Calculations on the reaction Ru(acac)3(g) + 3/2 BH3(g) → Ru(s) + 3/2 BH2OC(CH3)(CHC(CH3)(O))(g) + 3/2 Hacac(g) (Hacac: acetylacetone (enol), acac: acetylacetonate) with ωB97M-V with measured sublimation enthalpies (remark: this method missed its lab check) yield a ΔH$_{rxn}$(298 K) of -3.88 eV.
With ωB97M-V with measured sublimation enthalpies and rev-vdW-DF2's formation energy of the solid, we obtain for the reaction 2/3 Ru3(CO)12(g) + 6 SiH2I2(g) → Ru2Si3(s) + 3 SiI4(g) + 8 CO(g) + 6 H2(g) (remark: this method missed its lab check) a ΔH$_{rxn}$(298 K) of -0.51 eV.
With ωB97M(2) with measured sublimation enthalpies, we obtain for the reaction Rh(hfac)(CO)2(g) + 3 (CH3)2NNH2(g) → Rh(s) + 3 CH3NCH2(g) + 3 HCN(g) + 4 CO(g) + 1/2 H2(g) + 6 HF(g) (hfac: hexafluoroacetylacetonate) (remark: the same calculation in ωB97M-V missed its lab check) a ΔH$_{rxn}$(298 K) of 2.48 eV.
With ωB97M(2) with measured sublimation enthalpies and rev-vdW-DF2's formation energy of the solid, we obtain for the reaction NbCp(CO)4(g) + 2 SiH3N(CH3)2(g) → NbSi2(s) + 2 CH3NCH2(g) + 5/3 CH3CCH(g) + 4 CO(g) + 19/6 H2(g) (remark: the same calculation in ωB97M-V missed its lab check) a ΔH$_{rxn}$(298 K) of 5.23 eV.
Calculations on the reaction MoOF4(g) + 2 H2O(g) → Mo(s) + 3/2 O2(g) + 4 HF(g) with ωB97M-V with measured sublimation enthalpies (remark: this method missed its lab check) yield a ΔH$_{rxn}$(298 K) of 6.98 eV.
Calculations on the reaction Ir(C2H4)2Cp(g) + 5/4 (CH3)3CNH2(g) → Ir(s) + 51/8 C2H4(g) + 5/4 HCN(g) with ωB97M(2) with measured sublimation enthalpies (remark: the same calculation in ωB97M-V missed its lab check) yield a ΔH$_{rxn}$(298 K) of 5.36 eV.
Calculations on the reaction 1/2 [CoCl2]2(g) + 8 SiH2Cl2(g) → CoSi2(s) + 6 SiHCl3(g) + 5 H2(g) with ωB97M(2) with measured sublimation enthalpies and rev-vdW-DF2's formation energy of the solid (remark: the same calculation in ωB97M-V missed its lab check) yield a ΔH$_{rxn}$(298 K) of -3.74 eV.
With CCSD(T) with measured sublimation enthalpies, we obtain for the formation of solid tantalum from TaCl$_5$(g) and 5 AlI$_3$(g) with release of 5 AlClI$_2$(g) and 5/2 I2(g) a ΔH$_{rxn}$(298 K) of 3.52 eV.
With ωB97M-V with measured sublimation enthalpies and rev-vdW-DF2's formation energy of the solid, we obtain for the reaction Sc(Me-amd)Cp2(g) + 3 AlH3(N(CH3)3)(g) → Al3Sc(s) + 12/5 CpH(g) + 3 N(CH3)3(g) + 2 HCN(g) + 29/5 H2(g) (Me-amd: N,N'-dimethylacetamidinate) (remark: this method missed its lab check) a ΔH$_{rxn}$(298 K) of 6.26 eV.
With CCSD(T) with measured sublimation enthalpies and rev-vdW-DF2's formation energy of the solid, we obtain for the reaction Ti(N(CH3)2)4(g) + 4 SiHCl3(g) → TiSi2(s) + 2 SiCl4(g) + 4 CH3NCH2(g) + 2 H2(g) + 4 HCl(g) a ΔH$_{rxn}$(298 K) of 7.01 eV.
With ωB97M-V with measured sublimation enthalpies and rev-vdW-DF2's formation energy of the solid, we obtain for the reaction RhH(PF3)4(g) + 2 Al(CH3)2Cl(g) → RhAl(s) + Al(CH3)Cl2(g) + 4 PF3(g) + 2 CH3(g) + CH4(g) (remark: this method missed its lab check) a ΔH$_{rxn}$(298 K) of 2.52 eV.
Calculations on the reaction Ni(tmeda)Cl2(g) + 5/4 Si2H6(g) → NiSi2(s) + tmeda(g) + 1/2 SiCl4(g) + 15/4 H2(g) (tmeda: tetramethylethylenediamine) with ωB97M(2) with measured sublimation enthalpies and rev-vdW-DF2's formation energy of the solid (remark: the same calculation in ωB97M-V missed its lab check) yield a ΔH$_{rxn}$(298 K) of -1.79 eV.